First-principles data

compound, symmetry, functional, calculated bandgap energy [eV]
Sr2ZnBr6, "P21/c, monoclinic", HSE06, 4.88
Ba2TiRuO6, "Fm-3m, cubic", HSE06, 0.45